Simulation summary

Within DFT (r2SCAN), C on O's site next to Mg on Si's site in alpha-quartz SiO2 [P3221] (in its lowest form at each charge) (remark: depends on the cell's size; the supercell may bias an open shell's anisotropy; not checked against measurements) is found to have a lowest principal value of the elastic dipole tensor for q = +1, E_F = E_VBM (positive = expansive) of -20.7 eV, a middle of the three eigenvalues of the elastic dipole P, charge state q = +1, Fermi level pinned at the VBM, P > 0 for expansion of -11.1 eV and a largest principal elastic dipole component, q = +1, Fermi level referenced to and set at the VBM (positive sign for lattice dilation) of 13.1 eV. Within one-shot HSE06 on r²SCAN+rVV10 orbitals and geometries, a free-standing (101) film of 6 cation layers cut from tetragonal (P42/nmc) ZrO2 (indexed on a 3.6 × 3.6 × 5.2 Å cell, bare, doped with 1 Be for Zr and 1 O vacancy per 45 Å² cell, dopants in the middle layers) (remark: not checked against measurements; the doped film is only metastable; the k-mesh can miss a band edge) is found to have an ionization energy of the surface with the higher vacuum level of 7.89 eV, a lower of the two faces' vacuum levels minus the valence band edge energy of 7.59 eV, an electron affinity (E_vac − E_C), higher-E_vac face of 2.46 eV, an electron affinity of the surface with the lower vacuum level of 2.17 eV and a calculated energy band gap (counting any surface states) of 5.43 eV. Within hybrid DFT (HSE06), the F_O-Y_Zr complex in ordered Hf0.5Zr0.5O2 [#7] (polar orthorhombic phase, Hf and Zr in alternate (001) planes, charge -1, spin 1/2, on the O site with 1 Hf and 2 Zr at a mean 2.11 Å, about C1 symmetry, nucleus: O with 2 Zr at 2.01 to 2.21 Å and 1 Hf at 2.08 Å, 2.21 Å from the atom with the most spin) (remark: this charge is never the stable one) is found to have a smallest-magnitude principal value of the ¹⁷O hyperfine tensor of -0.20 MHz, a ¹⁷O principal hyperfine coupling constant (middle by magnitude) of -0.65 MHz, a ¹⁷O HFC principal value A_ii (greatest in magnitude) of -11.3 MHz and a core-polarization contribution to the ¹⁷O isotropic hyperfine coupling constant of 2.01 MHz. Within DFT (r2SCAN), TaAl3 [I4/mmm] (D022 structure, under a constant hydrostatic tension of 2 GPa, in tension along [100], other stresses relaxed, stress and strain counted from the hydrostatic state) (remark: past the first instability in r2SCAN) is found to have a transverse strain ε_⊥ orthogonal to [010] and the load under an applied tensile strain of 13.8% of 0.0 %, a transverse strain ε_⊥ orthogonal to [010] and the load under an applied tensile strain of 15% of 0.4 %, a transverse strain ε_⊥ orthogonal to [010] and the load under an applied tensile strain of 15.6% of 0.7 %, a transverse strain ε_⊥ orthogonal to [010] and the load under an applied tensile strain of 16.2% of 1.4 % and a transverse strain ε_⊥ orthogonal to [010] and the load under an applied tensile strain of 17.5% of 6.9 %.